## gaseous AlMe2(OSiH3), name: dimethyl(siloxo)aluminium
G0W0@ωB97X-D3(BJ)//ωB97X-D3(BJ) results
remark: not checked against measurements
binding energy of occupied level 2 counted down from the HOMO, degenerate levels counted once: 11.5 eV
binding energy of occupied level 3 counted down from the HOMO, degenerate levels counted once: 12.2 eV
binding energy of occupied level 4 counted down from the HOMO, degenerate levels counted once: 13.4 eV
binding energy of occupied level 5 counted down from the HOMO, degenerate levels counted once: 13.5 eV
binding energy of occupied level 6 counted down from the HOMO, degenerate levels counted once: 14.1 eV
binding energy of occupied level 7 counted down from the HOMO, degenerate levels counted once: 14.1 eV

## gaseous InFCl2, name: dichlorofluoroindium
G0W0@ωB97X-D3(BJ)//ωB97X-D3(BJ) results
remark: not checked against measurements
binding energy of occupied level 2 counted down from the HOMO, degenerate levels counted once: 12.4 eV
binding energy of occupied level 3 counted down from the HOMO, degenerate levels counted once: 12.7 eV
binding energy of occupied level 4 counted down from the HOMO, degenerate levels counted once: 13.2 eV
binding energy of occupied level 5 counted down from the HOMO, degenerate levels counted once: 14.1 eV
binding energy of occupied level 6 counted down from the HOMO, degenerate levels counted once: 14.3 eV
binding energy of occupied level 7 counted down from the HOMO, degenerate levels counted once: 14.4 eV

## gaseous ZnCl(hmds), name: (bis(trimethylsilyl)amido)chlorozinc
G0W0@ωB97X-D3(BJ)//ωB97X-D3(BJ) results
remark: not checked against measurements
binding energy of occupied level 2 counted down from the HOMO, degenerate levels counted once: 10.4 eV
binding energy of occupied level 3 counted down from the HOMO, degenerate levels counted once: 10.9 eV
binding energy of occupied level 4 counted down from the HOMO, degenerate levels counted once: 11.4 eV
binding energy of occupied level 5 counted down from the HOMO, degenerate levels counted once: 11.7 eV
binding energy of occupied level 6 counted down from the HOMO, degenerate levels counted once: 11.9 eV
binding energy of occupied level 7 counted down from the HOMO, degenerate levels counted once: 12.3 eV

## gaseous CdH2, name: cadmium dihydride
G0W0@ωB97X-D3(BJ)//ωB97X-D3(BJ) results
remark: not checked against measurements
binding energy of occupied level 2 counted down from the HOMO, degenerate levels counted once: 11.8 eV
binding energy of occupied level 3 counted down from the HOMO, degenerate levels counted once: 18.2 eV
binding energy of occupied level 4 counted down from the HOMO, degenerate levels counted once: 18.6 eV